First-principles data

ωB97M-V without VV10//ωB97X-D3(BJ) run on gaseous Mo(CO)(PMe3), name: carbonyl(trimethylphosphine)molybdenum finished: μ = 5.03 D
r2SCAN+rVV10 run on antiparallel bilayer PtSe2 sliding from AbC AcB to AbC BaC stacking, under a normal load of 2 GPa, stacking sequence read from the bottom, uppercase = anion (remark: not checked against measurements) finished: shear-type domain boundary energy (Frenkel-Kontorova) = 1.179 eV/nm, Frenkel-Kontorova tensile soliton energy = 1.965 eV/nm, tensile DW width (FK model) = 3.92 nm
transition-state theory on rev-vdW-DF2//r2SCAN+rVV10 run on amorphous SiO2 with a surface OH concentration of 4.1 × 10¹⁴ cm⁻², etch step (*O)2SiF2 + HCl(g) → (*O)SiClF2 + *OH (HCl breaking the Si-O back bond; once the site has reacted with 1 HF), four-coordinate silicon site, initial bond distances 1.57 and 1.57 Å to fluorine, 1.61 and 1.61 Å to oxygen, 1.45 nm² cell (remark: r2SCAN+rVV10 missed its lab check on barriers; one patch of a glass that a learned potential made; one site of one small amorphous model; the surface is metastable, as it has a lower form) finished: log10 of the rate per empty site in s⁻¹ for gas-phase reactant at 1 Torr crossing the barrier at 25 °C = -14.4, log10 of the rate per empty site in s⁻¹ for gas-phase reactant at 1 Torr crossing the barrier at 250 °C = -7.5, log10 of the rate per empty site in s⁻¹ for gas-phase reactant at 1 Torr crossing the barrier at 600 °C = -3.8, log10 k (k in s⁻¹) at 25 °C, starting from the adsorbed state = -11.8, log10 k (k in s⁻¹) at 250 °C, starting from the adsorbed state = -1.7, log10 k (k in s⁻¹) at 600 °C, starting from the adsorbed state = 3.7
r2SCAN run on tetragonal P42/nmc Hf0.5Zr0.5O2, on a (011) polar-phase template at -1% epitaxial strain, in its own energetically favored orientation, one Hf16Zr16O64 quasirandom configuration (remark: not checked against measurements) finished: smallest pseudocubic lattice constant = 5.064 Å, intermediate edge length of the pseudocubic cell = 5.064 Å, longest edge of the pseudocubic cell = 5.214 Å
CCSD(T)//ωB97X-D3(BJ) run on gas-phase dissociative ionization e⁻ + SiH2(thf) → SiH(thf) + H⁺ + 2 e⁻, thf: tetrahydrofuran (remark: not checked against measurements) finished: thermochemical reaction threshold ΔE(0 K) = 16.91 eV
r2SCAN+rVV10 run on wurtzite ZnO with Be on 25% of the cation sites, (0001) film at 0% biaxial strain, one quasi-random Zn36Be12O48 cell (remark: not checked against measurements) finished: ε_11^S (static, ⊥ c) = 8.55, static dielectric constant parallel to c at constant strain, ε_∥^S = 9.70
BEEF-vdW on rev-vdW-DF2 geometries run on hydrogen-terminated silicon (111) surface with a single hydrogen atom on every outermost silicon atom, ordered monolayer of the alkene C8H8 (Si-H* + R-CH=CH2 → Si-CH2CH2R*, R = phenyl), 3.13 molecules/nm², 2 per cell (remark: this kind of calculation missed its lab check; such changes were mostly too negative) finished: WF shift vs. uncoated substrate (flat-band vacuum-level step) = -0.41 eV
PBEsol run on hydroxylated monoclinic HfO2(-111), with 2.3 terminal OH, 2.3 bridging OH and 2.3 H2O per nm², band of the Hf-O stretch of OH bonded to Hf (3 modes per cell), 1.3 nm² cell (remark: such values missed their lab check in r2SCAN+rVV10; less sure, as it couples to atoms that were held) finished: mean harmonic wavenumber weighted by IR intensity = 465 cm⁻¹